Formula & Case & Functional & Remark & Result \\
\hline
aqueous Si-N scission with F⁻ as the etching species (Si(CH$_2$SiH$_3$)(OH)$_2$-NHSiH$_3$ cluster for SiCN) & associative pathway, 3 additional explicit waters, etchant concentration 1 mol/L & r2SCAN-D4/SMD//B3LYP-D4 & this method missed its lab check & Gibbs energy change ΔG for forming the prereaction complex from the separated reactants at 25 °C 9.9 kJ mol⁻¹; ΔG‡(TS1) vs. separated reactants (Si–F formation, 25 °C) 45.5 kJ mol⁻¹; ΔG of the first intermediate (adduct) vs. separated reactants at 25 °C 36.8 kJ mol⁻¹; relative Gibbs energy of TS2 (hydrogen transfer, 25 °C, separated reactants as zero) 64.0 kJ mol⁻¹; ΔG(IM2) relative to isolated reactants (adduct, T = 25 °C) 55.3 kJ mol⁻¹; Gibbs free energy change from the separated reactants to the product complex at 25 °C -6.5 kJ mol⁻¹ \\
an O vacancy near the interface of amorphous HfO2 on amorphous InGa3Zn2O8 & 5.0 Å into the amorphous InGa3Zn2O8 from interface 2, at a site bonded to 2 Ga + 1 In & HSE06 & one site in one model & spin-only total magnetic moment of the supercell, charge state +1 1 μB; shortest Ga-In distance across the vacancy in charge state +1 3.61 Å; Hirshfeld spin population of the most spin-polarized atom, Ga, charge state +1 0.45 μB \\
reaction Si(OH)$_3$-OHf(OH)$_3$ + H2O assisted by H$_3$PO$_4$ (aqueous Si–O cleavage, Hf silicate cluster model) & associative pathway, 3 additional explicit waters, etchant concentration 1 mol/L & ωB97M-V/SMD//B3LYP-D4 & this method missed its lab check; includes the metal's uptake of water; the metal may hold too few waters; forms with a further bridge, which can be much lower, were left out & electronic energy of the product complex relative to the isolated reactants -161.8 kJ mol⁻¹ \\
reaction Al(CH3)2(Cp)* → Al(CH3)2* + (Cp)* on Al-terminated Al3Ta(110) & - & optB88-vdW//rev-vdW-DF2 & the same calculation in rev-vdW-DF2 missed its lab check; the barrier may be far too high, as the path may not begin at the reactant's lowest pose & activation energy from the adsorbed reactant 0.37 eV; apparent activation energy relative to the gas-phase reactant -1.10 eV \\
the reaction Rh(hfac)(CO)2* → Rh(hfac)(CO)* + CO* on Rh(111) & hfac: hexafluoroacetylacetonate & harmonic transition-state theory on r2SCAN+rVV10//rev-vdW-DF2 & the same calculation in rev-vdW-DF2 missed its lab check on barriers; the slab's lower magnetic state isn't used & log10 k$_f$(200 °C) in s⁻¹ 8.9; log10 k$_f$(300 °C) in s⁻¹ 9.7; log10 k$_f$(400 °C) in s⁻¹ 10.3; 300 °C reverse rate constant per site at unit coverages, log10(k/s⁻¹) 11.0; log10 of the probability of reaction per surface impingement from the gas at 300 °C 0.0 \\
octafluorocyclobutane adsorbed on bare Ti(0001) & coverage 0.84 per nm², reacted: split into 6 × F (on Ti) and C4F2 (on Ti), 6 C-F bonds opened & rev-vdW-DF2 & the same calculation in r2SCAN+rVV10 missed its lab check; the program warned about an electronic state; other products may be lower & adsorption energy of the reacted state relative to the gas-phase molecule (negative if exothermic) -20.48 eV \\
densified amorphous SiO2 & one CO molecule, at one cell's lowest site, centred 2.99 Å from the nearest atom of the undisturbed glass, closest contact O to O 2.91 Å & r2SCAN+rVV10 & not checked against measurements; the glass is a bond-switching model & gas insertion energy E$_{ins}$ (w.r.t. the free gas, negative for binding) -0.35 eV; ZPE term in the dissolution energy 0.04 eV \\
RuO$_2$(OH)$_2$⁻(g) → RuO(OH)$_2$⁻(g) + O(g) & - & ωB97M-V//ωB97X-D3(BJ) & not checked against measurements; unsure, as CCSD(T) disagrees & dissociation energy D_0 4.37 eV \\
gas-phase reaction Cu(thd)2 + H2 → CuH(thd) + Hthd & thd: 2,2,6,6-tetramethyl-3,5-heptanedionato & PBE0-D3(BJ) & - & modulus of the imaginary harmonic frequency of the transition structure 855 cm^-1; breaking H-H bond length in the transition state 0.968 Å; breaking Cu-O bond length in the transition state 2.787 Å; O-H distance of the forming bond at the TS 1.290 Å; Cu-H distance of the forming bond at the TS 1.646 Å \\
Mo(110)-(2×1)-O (θ = 1/2, 3-fold hollow sites) & Al atom (in AlCl2; bonded to 2 Cl, and to 2 O of the surface) of reacted AlCl3 (split into AlCl2 (on O) and Cl (on Mo)), adsorbed at a surface density of 0.89 × 10¹⁴ per cm² & r2SCAN ΔSCF on r2SCAN+rVV10 geometries & not checked against measurements; other products may be lower & ΔBE(Al 2p3/2) vs. Al bonded to 3 Cl in gas-phase AlCl$_3$, after adding the work function Φ of the adsorbate-free surface -2.85 eV; Al 2p3/2 binding-energy shift excluding final-state relaxation, with the pre-adsorption surface work function added (reference: Al bonded to 3 Cl in gas-phase AlCl$_3$) -0.79 eV; screening contribution ΔE$_{scr}$ to the Al 2p3/2 XPS shift from Al with 3 Cl nearest neighbours in AlCl$_3$ vapour, after adding the surface's pre-adsorption work function -2.06 eV \\
(Mg, Nb) co-doped SrTiO$_3$ perovskite (1 Mg and 2 Nb on Ti sites per 8 f.u.) & 0 K clamped monodomain response, lowest-energy atomic arrangement found, zero-stress geometry in P1, axes a$_{pc}$ ≤ b$_{pc}$ ≤ c$_{pc}$ & r2SCAN+rVV10 with PBEsol's Born charges and ε∞ & this method missed its lab check; a very soft mode makes the permittivity uncertain along one axis; functionals disagree over twofold along one direction; the cell is polar, so this may be a frozen ferroelectric's response; its symmetry isn't settled; omits the quantum motion that keeps real SrTiO3 non-polar & mean zero-frequency dielectric permittivity ε(0) 800; static dielectric constant along a 1820; static permittivity in the b direction 493; static permittivity ε$_c$ 84.1 \\
carbon solute at the Σ11[1$\bar{1}$0](332) symmetrical tilt grain boundary in face-centered cubic copper & solute swapped for a Cu atom 0.4 Å from the plane of the boundary, one per 1.20 nm² of boundary area & r2SCAN & this method missed its lab check; the solute relaxes over 1 Å off that site & segregation energy with respect to the interstitial solute in bulk Cu (negative if bound) -0.12 eV \\